Simulation summary

compound, space group, method, calculated electronic band gap [eV]
ordered Hf₀.₅Ti₀.₅NCl, "P2/m, #10", HSE, 2.10
Sr₅Bi₂Te₂S₆, "P-3m1, #164", HSE, 1.60
Cs₂SiSe₄, "C2/m, #12", r2SCAN+rVV10, 2.24
ullmannite-type BiIrSe, -, HSE, 1.22
protactinium pentafluoride, "R32, #155", r²SCAN, 4.69
SrScO(BO₃), "Pnma, #62", DD-r2SCANH with spin-orbit coupling, 7.55
calcium cobalt aluminum oxide (Ca₂CoAlO₅), "P1, #1", r2SCAN+U, 0.79
double perovskite Rb₂LiYBr₆, -, HSE, 5.28
CuCN2, Cmcm, HSE, 0.00
MgAlBO4, Pnma, r²SCAN, 7.16
LaPCl, "P2₁/c, #14", r2SCAN+rVV10, 0.99
intermetallic LiY₄MgCo₄, "P4/mbm, #127", r²SCAN, 0.00